First-principles data

* Hf2GeAs3 [P-4m2]: vdW-DF3-opt1 mean density of states in a window of roughly ±0.4 eV centred on EF 0.317 states/eV per atom
* MgPt5Ga [P4/mmm], As substituting for Ga, 1 in 4: PET-OMAD-S (machine-learned potential) substitutional energy 0.0 eV
* TiNbCo4Al2 [P-4m2], substitutional Ag impurity at the Ti site (Ag_{Ti}), 1 out of 4: r²SCAN a 3.543 angstrom, cell parameter along the c axis 8.051 angstrom, mean dopant-site bond length (CN = 12) 2.653 angstrom, relative change in volume per atom 0.314 %
* (100)-oriented ordered In0.2Al0.8P0.4As0.6 surface [Imm2], film thickness 6.0 Å: r²SCAN specific surface energy 0.9 J m-2
* InSnVBr6 [P312], Cl substituting for Br, 1 in 18: r²SCAN+D3(BJ)-ATM computed width of the largest electronic gap close to EF 1.470 eV, computed gap between the highest occupied and lowest unoccupied levels 0.000 eV
* Cs2Cd2SPo2 [C2/m], neutral Cd-on-Po antisite (Cd_{Po}), 28-atom host supercell, chemical potentials taken from the elemental phases: r²SCAN+D3(BJ) formation enthalpy 2.8 eV
* CuCNSe [R3m]: HSE electron effective mass m* 0.45 m_0
* (0001)-oriented Ca2Mg4Zn surface [R-3m], film thickness 22.2 Å: r²SCAN specific surface energy 0.6 J m-2
* polar orthorhombic zirconium(IV) oxide, substitutional Fe impurity at the Zr site (Fe_{Zr}), 1 out of 8: r²SCAN total magnetization of the cell 4 μB, highest spin magnetic moment among all atomic sites 3.204 μB
* (110)-oriented HfTiMoPd surface [P4mm], film thickness 9.1 Å: r²SCAN specific surface energy 2.2 J m-2
* (100)-oriented CoNiCu surface [P4/nmm], film thickness 4.9 Å: rev-vdW-DF2 (remark: doubtful: it includes the strain energy of another functional's geometry) specific surface energy 2.4 J m-2
* Ge3Sb2SeTe5 [P1], substitutional Sn impurity at the Ge site (Sn_{Ge}) (site 2 of 3), 1 out of 9: r²SCAN+rVV10 substitutional energy -0.4 eV
* Ta2CrMn8Al [P3m1], neutral Ta vacancy (next to 3 Al, 12 Mn and 1 Ta), 36-atom cell: PBEsol+DMFT largest paramagnetic-state d-shell local moment at long times 2.501 μB, largest equal-time local magnetic moment of any d shell 3.127 μB
* ordered Ga0.375Al0.625P0.5As0.5 [R3m], neutral Al-on-Ga antisite (Al_{Ga}) (next to 1 As and 3 P), 48-atom host supercell, chemical potentials taken from the elemental phases: GGA-PBEsol formation enthalpy -0.3 eV
* (100)-oriented CsCu5Se3 surface [Pmma], film thickness 19.8 Å: HSE ionization energy 4.7 eV
* MgLuScB6 [P-6m2]: r²SCAN+SOC computed band gap Eg 0.0 eV
* Si2CN4 [Aea2], substitutional Rh impurity at the Si site (Rh_{Si}), 25% Rh-doped: r²SCAN total magnetization of the cell 1 μB, highest spin magnetic moment among all atomic sites 0.439 μB
* TiCoPtGa, slab model of the (100) surface, ≈10-Å-thick layer: GGA-PBEsol computed band gap Eg 0.0 eV
* Y2RhPt5 [Pbam], neutral Rh monovacancy (V_{Rh}), 32-site supercell: r²SCAN+SOC mean density of states in a window of roughly ±0.4 eV centred on EF 0.712 states/eV per atom
* CaVGe3 [P63/mmc]: SevenNet-0 (machine-learned potential) E_form -0.4 eV atom⁻¹
* AuBi, slab model of the (001) surface, ~12 Å thick, outermost Au replaced by Ag: HSE work function Φ 4.4 eV
* bridgmanite (magnesium metasilicate), substitutional Mo impurity at the Mg site (Mo_{Mg}), 1 out of 8: PBEsol+SOC total magnetization of the cell 1.999 μB, highest spin magnetic moment among all atomic sites 1.664 μB, maximum absolute site-resolved orbital moment m_orb 0.019 μB
* CaWO4 [P2/c], Ag substituting for Ca, 1 in 4: HSE computed width of the largest electronic gap close to EF 2.545 eV, computed gap between the highest occupied and lowest unoccupied levels 1.183 eV, total magnetization of the cell 1 μB, highest spin magnetic moment among all atomic sites 0.550 μB
* A15 V3Au [Pm-3n], Mo substituting for Au, 1 in 8: vdW-DF-cx (remark: doubtful: it includes the strain energy of another functional's geometry) substitutional energy -0.2 eV
* α-ZrI2 [P21/m], sheet, 2 layers: rVV10 directionally averaged hole effective mass (harmonic mean) 0.953 m_0
* Y2PtGa2 [C2/m]: HSE computed band gap Eg 0.0 eV
* (100)-oriented Hf2PtAu surface [P21/m], film thickness 10.2 Å: r²SCAN nearest-neighbor distance averaged over all atoms 2.775 angstrom, geometric slab thickness excluding atomic radii 7.935 angstrom, min. internuclear distance 2.765 angstrom
* La2Ni3Ga2 [P21/m], substitutional Sn impurity at the Ga site (Sn_{Ga}), 1 out of 8: MACE-MPA-0 (machine-learned potential) substitutional energy 0.2 eV
* potassium orthostannate (K4SnO4) [P-1], substitutional Na impurity at the K site (Na_{K}) (site 4 of 4), 1 out of 16: MACE-MPA-0 (machine-learned potential) substitutional energy 0.2 eV
* ZrCoPt2 [I4/mmm]: r²SCAN computed band gap Eg 0.0 eV
* ordered Zr0.5Ti0.5I2, neutral I monovacancy (V_{I}) (site 2 of 4) in a sheet, 36-site supercell: r²SCAN+D3(BJ)-ATM total magnetization of the cell 1 μB, highest spin magnetic moment among all atomic sites 1.099 μB
* Sr3Ir2Ga4 [C2/m]: GGA-PBEsol cell volume per atom 23 Å³/atom